Task: estimate the DFT-PBE result for a neutral Co-on-Sb antisite in CoSb3 (space group Im-3, cubic) (cell size N_atoms = 32).
Answer: theoretical gap between filled and empty levels 0.000 eV

Q: What does MACE-MPA-0+D3(BJ) (machine-learned potential) give for a neutral Al-on-As antisite in Al5P4As (space group I-4) (40-atom cell, from the pure elements)?
A: The formation energy is 3.0 eV.

Task: estimate the DFT (LDA) result for the (010) face of sinoite (Si2N2O) (t_film = 8.3 Å).
Answer: theoretical smallest direct gap 3.082 eV

Q: What does MACE-MPA-0 (machine-learned potential) give for the (001) face of HfTa2Si6 (space group C222, orthorhombic) (t_film = 6.6 Å)?
A: The surface energy is 1.9 J/m2.